Calculated properties

1. Ti2SiGe in P2/m, under +1.5% of biaxial strain in the (001) plane (on the ordered crystal's own axes): DFT-PBEsol a-axis lattice constant 2.866 Å, lattice parameter b 3.828 Å, cell parameter along the c axis 5.592 Å
2. SnGe7 in Amm2, Tl substituting for Sn (Tl_Sn), 1 in 4: MACE-MPA-0 (machine-learned potential) substitutional energy 0.90 eV
3. (11-20) SnSiGe2 surface in R3m, 4.2 Å film, hydrogen-capped: DFT (LDA) ionization energy 4.91 eV
4. GeSi2N4 in Pm, C substituting for N (C_N) (site 5 of 8), 1 in 16: DFT-PBE total spin moment per cell 1 Bohr magnetons, largest local spin magnetic moment μ_spin 0.351 Bohr magnetons
5. (10-10) IrCo3Ru2 surface in P-3m1, 4.5 Å film: DFT-PBEsol surface energy per unit area 2.91 J m-2
6. Zr3Nb2Ga3 in P63/mcm: DFT-PBEsol DOS within ~0.4 eV of E_F 0.652 states/eV per atom
7. InGaSb2 in P3m1, Se substituting for Sb (Se_Sb) (site 5 of 6), 1 in 18: MACE-MPA-0 (machine-learned potential) substitutional energy -0.65 eV
8. (100) VIrO4 surface in Cmmm, 6.3 Å film: RPBE vacuum work function 5.83 eV
9. Ag3In2Sn in P4/mmm, Pb substituting for In (Pb_In), 1 in 8: PBEsol+D3(BJ) DOS within ~0.4 eV of E_F 0.359 states/eV per atom
10. willemite-II trisilicon tetranitride, Al substituting for Si (Al_Si), 4.17% Al: DFT-PBEsol total spin moment per cell 1 Bohr magnetons, largest local spin magnetic moment μ_spin 0.050 Bohr magnetons
11. RuNiAl3 in I4mm, neutral Ru on the Ni site (Ru_Ni), 25-atom cell: DFT-r2SCAN DOS within ~0.4 eV of E_F 0.290 states/eV per atom
12. (100) V3B4 surface in Immm, 7.4 Å film: DFT (LDA) DOS within ~0.2 eV of E_F 0.447 states/eV per atom
13. Sr2GaTaO6 (strontium gallium tantalate) in I4/m, Cl substituting for O (Cl_O) (6-fold site), 1 in 24: MACE-MPA-0 (machine-learned potential) substitutional energy 3.53 eV
14. HfZrSi2O8 in I-4m2, neutral O-site vacancy (V_O) (site 1 of 2), 36-atom cell, from the pure elements: DFT-PBE (remark: doubtful) formation energy 5.50 eV
15. (11-20) InGaN2 surface in P3m1, 6.7 Å film: revPBE+D3(BJ) (remark: doubtful: it includes the strain energy of another functional's geometry) surface energy per unit area 1.68 J m-2
16. TiNbN2 in I41/amd, (001) surface, 4.3 Å film: DFT-PBEsol surface energy per unit area 1.42 J m-2
17. In4PAsSb2 in I-4, Se substituting for Sb (Se_Sb) (site 1 of 2), 1 in 8: DFT-r2SCAN a-axis lattice constant 6.337 Å, cell parameter along the c axis 12.32 Å, average of the 4 shortest interatomic distances from the doping site 2.809 Å, relative change in volume per atom 0.096 %
18. (010) BiSbSe3 surface in Cc, 7.5 Å film: DFT-PBEsol theoretical band-gap energy 1.00 eV
19. Nb2AsP in Pc, (010) surface, 14.5 Å film: DFT-PBEsol (remark: doubtful: it includes the strain energy of another functional's geometry) surface energy per unit area 2.16 J m-2
20. (10-10) NiAs-type chromium(II) telluride surface, 3.5 Å film: revPBE DOS within ~0.2 eV of E_F 0.312 states/eV per atom, spin polarisation near the Fermi level 86.70 %, largest local spin magnetic moment μ_spin 4.182 Bohr magnetons
21. spinel disodium tungstate, neutral Na on the W site (Na_W), 56-atom cell: DFT-PBEsol average outward displacement of the defect's nearest neighbors 0.370 Å, max. displacement of host atoms 0.370 Å
22. BaMn2Sb2 in I4/mmm, (101) surface, 4.2 Å film: DFT-r2SCAN (remark: not the ground state) DOS within ~0.2 eV of E_F 0.439 states/eV per atom, spin polarisation near the Fermi level 15.15 %, largest local spin magnetic moment μ_spin 3.774 Bohr magnetons
23. Co3NiCu2 in C2/m, (100) surface, 8.3 Å film: DFT-PBEsol DOS within ~0.2 eV of E_F 1.357 states/eV per atom, spin polarisation near the Fermi level -74.74 %, largest local spin magnetic moment μ_spin 1.741 Bohr magnetons
24. Cd2HgS2Se in P3m1, neutral Se vacancy, under +1.6% of biaxial strain in the (0001) plane (on the ordered crystal's own axes), 24-atom cell: DFT-PBE (remark: doubtful) max. displacement of host atoms 1.803 Å
25. Sr2ZrTiO6 in Fm-3m: DFT-r2SCAN theoretical band-gap energy 2.96 eV
26. Ca6SnGeO2 in Fm-3m: PBEsol+D3 (remark: doubtful) G_VRH 52.92 GPa, Hill-averaged Young's modulus 124.5 GPa, isotropic Poisson ratio (VRH) 0.176, longitudinal sound speed in the polycrystalline material 6.017 km s⁻¹, v_t (polycrystal) 3.774 km s⁻¹, θ_D from elastic constants 450.4 K
27. SnSi2O6 in C222: DFT-r2SCAN V/N 16.1 Å³/atom
28. In2GaAlO6 in P-6m2, neutral Li in an interstitial position (Li_i), 30-atom cell: DFT-PBE max. displacement of host atoms 0.148 Å
29. Bi3SbS3Te3 in Cm: DFT-PBEsol hole effective mass m_h* harmonically averaged over directions 0.305 m0, G_VRH 16.83 GPa, Hill-averaged Young's modulus 41.44 GPa
30. Ti4TaSiGe6 in P2: DFT-PBEsol theoretical band-gap energy 0.00 eV
31. (110) CuAu-type LiBi surface, 14.1 Å film: AM05 DOS within ~0.2 eV of E_F 0.458 states/eV per atom
32. Zn4Se2STe in Pm: PET-MAD-S 1.6 (machine-learned potential) enthalpy of formation -0.80 eV/atom